Computed values

Task: estimate the B3LYP-D4/C-PCM with 12 explicit outer waters result for the aqueous [Ta(C₂H₄O₂)(OH)₄]⁻ ion (octahedral, singlet, ligand bound by 2 alcohol O; ligand, in any protonation state: ethylene glycol).
Answer: mean d(Ta–O_alcohol) 2.030 Å, mean Ta–O(hydroxido) bond length 1.995 Å, number of solute–outer water hydrogen bonds with the solute as donor 4 and number of H-bonds accepted by the solute from the outer waters 7